compound  symmetry  case  functional  remark  result
ZnCsP  P-6m2  ε = -2.4% along [1-100], all other strain components zero  DFT-r2SCAN  -  elastic strain energy 5.290 meV/atom; stress along the uniaxial loading direction (positive for tension) -2.551 GPa
K3TeO3F3  R3  -3% (0001) biaxial strain  DFT-PBEsol  -  elastic strain energy 7.031 meV/atom; mean in-plane stress (negative in compression) -2.043 GPa
Sn2MoHfS8  C2/m  +0.8% (001) biaxial strain  PET-OMAD-S (machine-learned potential)  -  elastic strain energy 0.732 meV/atom; mean in-plane stress (negative in compression) 0.665 GPa
BaSrPbF6  Imm2  +1% uniaxial strain along [100]  DFT-PBEsol  -  elastic strain energy 0.222 meV/atom; stress along the uniaxial loading direction (positive for tension) 0.703 GPa
lead zirconate  P21/m  uniaxially strained by -1.2% along [010]  DFT-r2SCAN  -  elastic strain energy 1.026 meV/atom; stress along the uniaxial loading direction (positive for tension) -1.768 GPa
delafossite CuInO2  R-3m  +3.38% shear strain between [0001] and [11-20]  DFT-r2SCAN  -  elastic strain energy 0.922 meV/atom; tangential stress 0.642 GPa
A15 AuZr3  Pm-3n  +3% (111) biaxial strain  DFT-r2SCAN  doubtful  elastic strain energy 16.21 meV/atom
AuSrAs  P-6m2  -1.2% (0001) biaxial strain  PET-OMAD-S (machine-learned potential)  -  elastic strain energy 4.098 meV/atom; mean in-plane stress (negative in compression) -2.291 GPa
Ge2Si2C  Imm2  -3.6% (100) biaxial strain  PET-OMat-S (machine-learned potential)  -  elastic strain energy 28.62 meV/atom; mean in-plane stress (negative in compression) -7.442 GPa
orthorhombic perovskite bismuth indate  Pna21  uniaxially strained by +1.6% along [010]  DFT-r2SCAN  -  elastic strain energy 1.357 meV/atom; stress along the uniaxial loading direction (positive for tension) 2.096 GPa
TiCu2SeTe2  Cmc21  uniaxially strained by -1% along [010]  BEEF-vdW  doubtful: the cells may be in different spin or electronic states, so their differences needn't come from the stated change  elastic strain energy 1.955 meV/atom; stress along the uniaxial loading direction (positive for tension) -0.254 GPa
ZnMgO2  P3m1  ε = +3% along [11-20], all other strain components zero  DFT-r2SCAN  -  elastic strain energy 6.869 meV/atom; stress along the uniaxial loading direction (positive for tension) 6.178 GPa
rhombohedral potassium niobate  -  -4.5% (11-20) biaxial strain  PET-OMAD-S (machine-learned potential)  -  elastic strain energy 49.57 meV/atom; mean in-plane stress (negative in compression) -15.43 GPa
ZnUBa2O6  Fm-3m  +1.5% (001) biaxial strain  SevenNet-0 (machine-learned potential)  -  elastic strain energy 2.521 meV/atom; mean in-plane stress (negative in compression) 1.714 GPa
Cu4BaP2  R-3m  -3% (0001) biaxial strain  DFT-r2SCAN  doubtful  elastic strain energy 20.82 meV/atom
HgPb5S6  C2/m  -1.6% (001) biaxial strain  PET-MAD-S 1.6 (machine-learned potential)  -  elastic strain energy 3.154 meV/atom; mean in-plane stress (negative in compression) -1.225 GPa
Cd2Ag3AsO6  C2/m  +1.2% shear, axes [010] and [100]  CHGNet 0.3.0 (machine-learned potential)  -  elastic strain energy 0.162 meV/atom; tangential stress 0.286 GPa
Ni2Cu4SiGeO10  Cm  ε = +2.25% along [001], all other strain components zero  PET-OMat-S (machine-learned potential)  -  elastic strain energy 4.450 meV/atom; stress along the uniaxial loading direction (positive for tension) 5.176 GPa
CuAuBr6  R-3  -1% (0001) biaxial strain  GAM  -  elastic strain energy 0.450 meV/atom; mean in-plane stress (negative in compression) -0.131 GPa
InAgTeS  I212121  ε = +2% along [100], all other strain components zero  DFT-PBEsol  -  elastic strain energy 1.916 meV/atom; stress along the uniaxial loading direction (positive for tension) 1.127 GPa
Ag2ClI  P3m1  ε = +1.5% along [11-20], all other strain components zero  DFT (LDA)  doubtful: this method may have relaxed the cell to another structure than the given one  elastic strain energy -1.468 meV/atom; stress along the uniaxial loading direction (positive for tension) 1.271 GPa
Ga4In3Sb3As4  R3m  -2% (10-10) biaxial strain  DFT-PBEsol  -  elastic strain energy 7.883 meV/atom; mean in-plane stress (negative in compression) -2.154 GPa
InLi6Ba2  P-3m1  uniaxially strained by +3% along [0001]  PET-OMat-S (machine-learned potential)  -  elastic strain energy 1.567 meV/atom; stress along the uniaxial loading direction (positive for tension) 0.558 GPa
In8As7Sb  P-4m2  under biaxial strain of +3.6% in the (001) plane, other dimensions fixed  r2SCAN+D3(BJ)-ATM  -  elastic strain energy 26.35 meV/atom; mean in-plane stress (negative in compression) 3.793 GPa
InAu2Pd  P3m1  uniaxially strained by -2.25% along [11-20]  DFT-PBEsol  doubtful  elastic strain energy -0.071 meV/atom
ZrHfSi2C4  P3m1  +4.5% (0001) biaxial strain  PET-OMAD-S (machine-learned potential)  -  elastic strain energy 47.79 meV/atom; mean in-plane stress (negative in compression) 12.04 GPa
Co5Ti3  Cmmm  uniaxially strained by +1% along [001]  MEAM (force field)  -  elastic strain energy 0.282 meV/atom; stress along the uniaxial loading direction (positive for tension) 0.768 GPa
Al3Ni2Cr  P4/mmm  under biaxial strain of +2% in the (001) plane, other dimensions fixed  MACE-MPA-0 (machine-learned potential)  not the ground state  elastic strain energy 8.618 meV/atom; mean in-plane stress (negative in compression) 5.206 GPa
CuAu-I-type MnPt  -  uniaxially strained by +1.5% along [100]  DFT-PBEsol  -  elastic strain energy 2.318 meV/atom; stress along the uniaxial loading direction (positive for tension) 3.624 GPa
Ti3PbO7  P21/m  uniaxially strained by +3% along [010]  DFT-PBEsol  -  elastic strain energy 7.037 meV/atom; stress along the uniaxial loading direction (positive for tension) 6.329 GPa
Ir5W  Amm2  +2.4% (100) biaxial strain  PET-MAD-S 1.6 (machine-learned potential)  -  elastic strain energy 29.00 meV/atom; mean in-plane stress (negative in compression) 12.80 GPa
IrLa6O12  R-3  under biaxial strain of +3% in the (0001) plane, other dimensions fixed  SevenNet-l3i5+D3(BJ) (machine-learned potential)  -  elastic strain energy 22.37 meV/atom; mean in-plane stress (negative in compression) 6.966 GPa